Computed values

crystal & functional & remark & work of separation per unit area [J m⁻²] \\
\hline
P3̄m1 SrMg₂Sb₂ (101̄1) with a Fm3̄m Ir (110) overlayer, fit 2 & r2SCAN+rVV10 & this method failed a lab check: work of separation & 2.78 \\